Calculated properties

Crystal & Symmetry & System & Method & Remark & Result \\
\hline
orthorhombic Si₂Sn & Imma & biaxially strained by -2.25% in the (001) plane & rSCAN & - & electronic DOS in a window of about ±0.2 eV centered on the Fermi energy 0.124 states/eV per atom \\
Ti2VC & P63/mmc & - & PBEsol+SOC & - & electronic DOS in a window of about ±0.2 eV centered on the Fermi energy 1.119 states/eV per atom \\
orthorhombic GaMg₂Ru & Imm2 & - & DFT (r2SCAN) & - & electronic DOS in a window of about ±0.2 eV centered on the Fermi energy 0.221 states/eV per atom; average Fermi velocity 5.851 10⁵ m/s; polarization-averaged intraband plasma energy 3.577 eV; product of resistivity and electron mean free path, averaged over directions 23.46 10⁻¹⁶ Ω m² \\
PtPd3Ge2Si2 & Amm2 & on the lattice of PtNi3Ge2Si2 & LAK & - & electronic DOS in a window of about ±0.2 eV centered on the Fermi energy 0.186 states/eV per atom \\
cubic Cu₇Ge & Fm3̄m & - & BEEF-vdW & - & electronic DOS in a window of about ±0.2 eV centered on the Fermi energy 0.268 states/eV per atom; polycrystalline shear modulus in the Voigt-Reuss-Hill approximation 41.24 GPa; Hill-averaged Young's modulus 110.6 GPa; elastic constant C11 145.6 GPa; elastic constant C12 100.8 GPa; elastic constant C44 61.99 GPa \\
orthorhombic IrLa₄Ru & Cmmm & - & HSEsol & - & electronic DOS in a window of about ±0.2 eV centered on the Fermi energy 0.538 states/eV per atom \\
orthorhombic ordered LaIn₀.₅Ga₁.₅Al₂ & Amm2 & - & hybrid DFT (HSE06) & - & electronic DOS in a window of about ±0.2 eV centered on the Fermi energy 0.445 states/eV per atom \\
tetragonal Mn₂PtW & P4/mmm & +1.6% strain applied along the [110] axis & hybrid DFT (HSE06) & - & electronic DOS in a window of about ±0.2 eV centered on the Fermi energy 0.381 states/eV per atom; DOS spin polarization near E_F 9.32 %; maximum atom-resolved spin moment 3.429 μ_B \\
cubic AlCu₂Ti & Fm3̄m & biaxially strained by -1.6% in the (001) plane & MS0 & - & electronic DOS in a window of about ±0.2 eV centered on the Fermi energy 0.385 states/eV per atom; average Fermi velocity 5.394 10⁵ m/s; strain energy 3.142 meV per atom; half-trace of the in-plane stress tensor (compression negative) -2.583 GPa \\
tetragonal BaCdGaMg₂ & I4mm & - & AM05 & - & electronic DOS in a window of about ±0.2 eV centered on the Fermi energy 0.650 states/eV per atom \\
cubic FeHfInIr & F4̄3m & biaxially strained by -1.2% in the (110) plane & DFT (PBEsol) & - & electronic DOS in a window of about ±0.2 eV centered on the Fermi energy 0.247 states/eV per atom; average Fermi velocity 2.452 10⁵ m/s; strain energy 5.546 meV per atom; half-trace of the in-plane stress tensor (compression negative) -4.831 GPa \\
tetragonal HfRh₂Zn & I4/mmm & using the TaRh₂Zn cell parameters & hybrid DFT (HSE06) & - & electronic DOS in a window of about ±0.2 eV centered on the Fermi energy 0.317 states/eV per atom; average Fermi velocity 7.738 10⁵ m/s \\
V4C2AsSe & P-6m2 & - & hybrid DFT (HSE06) & - & electronic DOS in a window of about ±0.2 eV centered on the Fermi energy 0.465 states/eV per atom \\
tetragonal Al₅Rh₄Ta & P4/mmm & - & DFT (LDA) & - & electronic DOS in a window of about ±0.2 eV centered on the Fermi energy 0.309 states/eV per atom \\
Ta3Ru & Fm-3m & on the lattice of Ta3Nb & AM05+SOC & - & electronic DOS in a window of about ±0.2 eV centered on the Fermi energy 0.612 states/eV per atom; average Fermi velocity 4.724 10⁵ m/s \\
Zr2MoPd & P4/mmm & on the lattice of Ti2MoPd & HISS & - & electronic DOS in a window of about ±0.2 eV centered on the Fermi energy 0.393 states/eV per atom; average Fermi velocity 4.184 10⁵ m/s \\
Mn3Sn2Al & Cmmm & - & PBEsol+SOC & not the ground state & electronic DOS in a window of about ±0.2 eV centered on the Fermi energy 0.741 states/eV per atom; maximum atom-resolved spin moment 3.213 μ_B; maximum on-site orbital magnetic moment (absolute value) 0.032 μ_B \\
tetragonal Ag₂AuSn & P4/mmm & - & hybrid DFT (HSE06) & - & electronic DOS in a window of about ±0.2 eV centered on the Fermi energy 0.261 states/eV per atom; average Fermi velocity 12.67 10⁵ m/s; polycrystalline shear modulus in the Voigt-Reuss-Hill approximation 21.64 GPa; Hill-averaged Young's modulus 59.99 GPa; elastic constant C11 113.2 GPa; elastic constant C12 93.46 GPa \\
orthorhombic ordered Mo₀.₅W₀.₅GeSi & Cmmm & - & MS-PBEl & - & electronic DOS in a window of about ±0.2 eV centered on the Fermi energy 0.122 states/eV per atom \\
hexagonal MoN₂Zn & P6₃mc & biaxially strained by +3% in the (101̄0) plane & DFT (LDA) & - & electronic DOS in a window of about ±0.2 eV centered on the Fermi energy 0.047 states/eV per atom \\
orthorhombic B₄MoNbW₂ & Amm2 & - & DFT (LDA) & - & electronic DOS in a window of about ±0.2 eV centered on the Fermi energy 0.345 states/eV per atom \\
monoclinic CoInSi & P2₁/m & biaxially strained by +2% in the (010) plane & DFT (LDA) & - & electronic DOS in a window of about ±0.2 eV centered on the Fermi energy 0.543 states/eV per atom \\
Hf5Cd & P4/mmm & +2% uniaxial strain along [100], other dimensions held & DFT (LDA) & - & electronic DOS in a window of about ±0.2 eV centered on the Fermi energy 1.220 states/eV per atom \\
trigonal ordered CuGaS₁.₅Te₀.₅ & P3m1 & - & r2SCAN+D3(BJ) & - & electronic DOS in a window of about ±0.2 eV centered on the Fermi energy 0.229 states/eV per atom \\